formula & space group & case & theory & remark & result \\
\hline
monoclinic ordered Hf$_{0.5}$Zr$_{0.5}$O$_2$ & Pc & magnesium-for-hafnium substitution complexed with an interstitial hydrogen atom, atomically ordered alloy & PBE0 & - & (-1/-3) CTL above the VBM 4.82 eV \\
Ag2AlBSe4 & I-4 & Al vacancy & r²SCAN with HSE06 band edges & further charges may be stable & number of unpaired electrons in the +2 charge state 1; number of unpaired electrons in the +1 charge state 0.00; number of unpaired electrons in the -2 charge state 1; number of unpaired electrons in the -3 charge state 0.00 \\
triclinic WSrON$_2$ & P1 & cerium-for-strontium substitution, site 1a: 0.74 0.77 0.75 & DFT-HSE06 & further charges may be stable & (+2/+1) CTL above the VBM 0.42 eV; (+2/+1) CTL below the CBM 0.99 eV \\
dysprosium chromate zircon(1 0 1) surface & - & Dy termination above O & DFT-r2SCAN & - & γ$_{surf}$ 1.06 J m⁻² \\
y-YDS & - & oxygen interstitial & DD-RSH-CAM & - & (+2/+1) CTL above the VBM 1.53 eV; (+2/+1) CTL below the CBM 7.54 eV; (+1/0) CTL above the VBM 2.37 eV; (+1/0) CTL below the CBM 6.70 eV; (0/-2) CTL above the VBM 3.80 eV; (0/-2) CTL below the CBM 5.26 eV \\
tetragonal CaGa$_2$Se$_4$ (calcium selenogallate) & I422 & selenium-on-gallium antisite & r²SCAN+rVV10 with HSE06 band edges & further charges may be stable & zero-phonon line for electron capture in charge state 0 1.18 eV; Franck–Condon relaxation energy on electron trapping by the 0 charge state 0.51 eV; mean phonon energy E$_{ph}$ for capture of an electron by the 0 charge state 19 meV; lower bound on the HR factor for electron capture at charge 0 26.3; configuration-coordinate crossing-point barrier for electron capture by the 0 charge state 0.22 eV; emission maximum assuming radiative electron capture by a center of charge 0 0.67 eV \\
cubic Mg$_6$GeO$_8$ & Fm-3m & fluorine-for-oxygen substitution, 24e Wyckoff site, (x, y, z) = (0.23, 0, 0) & r²SCAN with HSE06 band edges & - & (+1/-1) CTL above the VBM 5.23 eV; (+1/-1) CTL below the CBM 0.95 eV \\
orthorhombic Cu$_2$SrO$_3$(0 0 1) surface & Cmmm & a half-occupied layer of Sr termination above Cu$_2$O$_3$ & DFT-r2SCAN & - & local magnetic moment of the topmost Cu atoms 0.51 μB \\